Calculated properties

compound  system  method  remark  Hirshfeld atomic spin moment, Mg [μB]  total magnetisation [μB]
one Mg atom on free-standing monolayer 1T-ZrS2 with two S vacancies, one in each face and as close as they can be  at the transition state for passing through  r2SCAN+rVV10  the spin state depends on the k-mesh  0.00  0